Calculated properties

## gas-phase DI process e⁻ + Nb(OH)2 → 2e⁻ + Nb(OH)⁺ + OH
ωB97M-V//ωB97X-D3(BJ) results
remark: not checked against measurements
reaction threshold energy from thermochemistry at 0 K: 11.98 eV

## gas-phase dissociative ionization e⁻ + GeMe3(NSi2H6) → GeMe3 + NSi2H6⁺ (rearranged) + 2 e⁻
PBE0-D3(BJ)//ωB97X-D3(BJ) results
remark: not checked against measurements
reaction threshold energy from thermochemistry at 0 K: 9.91 eV

## the gas-phase dissociative ionization e⁻ + CoOCl → CoO⁺ + Cl + 2 e⁻
r²SCAN-D4//ωB97X-D3(BJ) results
remark: not checked against measurements
reaction threshold energy from thermochemistry at 0 K: 12.90 eV

## the gas-phase dissociative ionization e⁻ + CuCl(OH) → CuCl + OH⁺ + 2 e⁻
ωB97M-V//ωB97X-D3(BJ) results
remark: not checked against measurements; the double hybrid and the other functionals disagree
reaction threshold energy from thermochemistry at 0 K: 15.43 eV

## gas-phase electron collision with CH2FCH=CH2 that yields a singly charged atomic hydrogen cation, neutral CH2FCHCH and 2 free electrons, parent molecule: 3-fluoropropene
ωB97M-V//ωB97X-D3(BJ) results
reaction threshold energy from thermochemistry at 0 K: 18.21 eV

## dissociative electron capture by gaseous CF3CF2CH3 to give CH3CF2CF2 + F⁻, parent molecule: 1,1,1,2,2-pentafluoropropane
r²SCAN-D4//ωB97X-D3(BJ) results
remark: not checked against measurements
reaction threshold energy from thermochemistry at 0 K: 1.95 eV

## dissociative electron capture by gaseous Mo(O)H2 to give MoH2 + O⁻
r²SCAN-D4//ωB97X-D3(BJ) results
remark: not checked against measurements
reaction threshold energy from thermochemistry at 0 K: 4.96 eV

## the gas-phase dissociative ionization e⁻ + Cu(acac)(OH2) → Cu(OH2) + acac⁺ (rearranged) + 2 e⁻, acac: acetylacetonato
ωB97M-V//ωB97X-D3(BJ) results
remark: not checked against measurements
reaction threshold energy from thermochemistry at 0 K: 12.17 eV

## gas-phase dissociative electron attachment e⁻ + HfCl(NMe2)3 → HfCl(NMe2)2 + NMe2⁻
PBE0-D3(BJ)//ωB97X-D3(BJ) results
remark: not checked against measurements
reaction threshold energy from thermochemistry at 0 K: 3.64 eV

## SH⁻ + Sc(SH)2 fragmentation channel in DEA to gaseous Sc(SH)3
r²SCAN-D4//ωB97X-D3(BJ) results
remark: not checked against measurements
reaction threshold energy from thermochemistry at 0 K: 1.78 eV

## dissociative (e,2e) ionization of gas-phase Si(GeH3)Cl3 to GeH3⁺ and neutral SiCl3
r²SCAN-D4//ωB97X-D3(BJ) results
remark: not checked against measurements
reaction threshold energy from thermochemistry at 0 K: 11.10 eV

## H⁺ + HOPO2OH⁻ ion-pair channel of gas-phase H3PO4 under electron impact, parent molecule: phosphoric acid
CCSD(T)//ωB97X-D3(BJ) results
remark: not checked against measurements
reaction threshold energy from thermochemistry at 0 K: 14.19 eV

## gas-phase dissociative electron attachment e⁻ + SiH(OMe) → Si(OMe) + H⁻
CCSD(T)//ωB97X-D3(BJ) results
remark: not checked against measurements
reaction threshold energy from thermochemistry at 0 K: 2.46 eV

## the gas-phase dissociative ionization e⁻ + SnCl3(OiPr) → SnCl3⁺ + OiPr + 2 e⁻
B2GP-PLYP-D3(BJ)//ωB97X-D3(BJ) results
remark: not checked against measurements
reaction threshold energy from thermochemistry at 0 K: 11.90 eV

## gas-phase dissociative ionization e⁻ + Rh(thd)(CO) → Rh(thd) + CO⁺ + 2 e⁻, thd: 2,2,6,6-tetramethyl-3,5-heptanedionato
ωB97M-V//ωB97X-D3(BJ) results
remark: not checked against measurements; a ground state's spin is unsure; spin-contaminated
reaction threshold energy from thermochemistry at 0 K: 16.24 eV

## the gas-phase dissociative ionization e⁻ + 2-C4F8 → CF3CFCFCF2 + F⁺ + 2 e⁻, parent molecule: (E)-octafluoro-2-butene
PBE0-D3(BJ)//ωB97X-D3(BJ) results
reaction threshold energy from thermochemistry at 0 K: 22.05 eV

## CHBr⁻ + F dissociation channel of electron attachment to an isolated CHFBr molecule
ωB97M-V//ωB97X-D3(BJ) results
remark: not checked against measurements
reaction threshold energy from thermochemistry at 0 K: 3.40 eV

## RuO⁻ + F dissociation channel of electron attachment to an isolated RuOF molecule
r²SCAN-D4//ωB97X-D3(BJ) results
remark: not checked against measurements; a ground state's spin is unsure
reaction threshold energy from thermochemistry at 0 K: 3.23 eV

## gas-phase dissociative ionization e⁻ + Rh(Me-amd) → Rh⁺ + Me-amd + 2 e⁻, Me-amd: N,N'-dimethylacetamidinato
r²SCAN-D4//ωB97X-D3(BJ) results
remark: not checked against measurements; a ground state's spin is unsure; an atom's spin-orbit lowering may be too small
reaction threshold energy from thermochemistry at 0 K: 10.52 eV

## the gas-phase dissociative electron attachment e⁻ + NI3 → NI2 + I⁻
PBE0-D3(BJ)//ωB97X-D3(BJ) results
remark: not checked against measurements
reaction threshold energy from thermochemistry at 0 K: -2.09 eV

## dissociative (e,2e) ionization of gas-phase TiF3(NH2) to NH2⁺ and neutral TiF3
PBE0-D3(BJ)//ωB97X-D3(BJ) results
remark: not checked against measurements
reaction threshold energy from thermochemistry at 0 K: 14.55 eV

## the gas-phase dissociative electron attachment e⁻ + CrOBr → CrBr + O⁻
B2GP-PLYP-D3(BJ)//ωB97X-D3(BJ) results
remark: not checked against measurements; spin-contaminated
reaction threshold energy from thermochemistry at 0 K: 3.08 eV

## gas-phase dissociative ionization e⁻ + WMe3 → WMe2 + CH3⁺ + 2 e⁻
CCSD(T)//ωB97X-D3(BJ) results
remark: not checked against measurements
reaction threshold energy from thermochemistry at 0 K: 12.75 eV

## the gas-phase dissociative electron attachment e⁻ + SiF(NMe2)2 → SiF(NMe2) + NMe2⁻
PBE0-D3(BJ)//ωB97X-D3(BJ) results
remark: not checked against measurements
reaction threshold energy from thermochemistry at 0 K: 1.53 eV